compound  symmetry  functional  heat of formation [eV per atom]
Y₂Ru₃Zn  R3̄m, no. 166  DFT (r2SCAN)  -0.3
La₈Zn₂Al  C2/m, no. 12  DFT (r2SCAN)  -0.2
K2LiRhCl6  P-3m1  r2SCAN+rVV10  -1.7
Ra₃Fe₂O₈  R3̄m, no. 166  r2SCAN+U  -2.0
RbKF6  C2/m  DFT (r2SCAN)  -1.5
Pb₂(CO₃)F₂  Pbcn, no. 60  DFT (r2SCAN)  -1.9
Li2CaRuF8  Cmmm  DFT (r2SCAN)  -2.9
Ba2Ti2O5  Pmmm  r2SCAN+U  -3.1
C17H13BrN4O2  P-1  r2SCAN+rVV10  -0.1
W₂Mn₃Co  R3̄m, no. 166  DFT (r2SCAN)  0.1
YAuTe₂  Cc, no. 9  r2SCAN+rVV10  -1.0
MgCoO3  Pnma  r2SCAN+U  -1.7
Co₂₄Ni₅  I4̄3m, no. 217  DFT (r2SCAN)  0.1
Y₃MgAgAu₂Ga₂  Amm2, no. 38  DFT (r2SCAN)  -0.7
Y₃Te₂S₂  C2/m, no. 12  r2SCAN+rVV10  -2.0
WCr₃  Cmcm, no. 63  DFT (r2SCAN)  0.1
Cs6HI3Cl2  C2/m  r2SCAN+rVV10  -1.7
C₁₄H₁₈HgI₂N₂  P1̄, no. 2  r2SCAN+rVV10  -0.1
C₂₆H₃₀N₈NiS₄  P1̄, no. 2  r2SCAN+rVV10  0.0
PbCuO₂Cl  Cmcm, no. 63  DFT (r2SCAN)  -1.0
AgAu6Sn8  R-3  DFT (r2SCAN)  0.0
NaPbIn₂Br₅  Cmc2₁, no. 36  r2SCAN+rVV10  -1.0
CrRh₂Cu  P4/mmm, no. 123  DFT (r2SCAN)  -0.1
Ti₄Ni₃Pd₂  C2/m, no. 12  DFT (r2SCAN)  -0.4